First-principles data

Formula; Symmetry; Case; Functional; Remark; Specific surface energy [J m⁻²]
γ-TeO2; P212121; (100) surface, 10.7 Å film; SG4; doubtful: it includes the strain energy of another functional's geometry; 0.5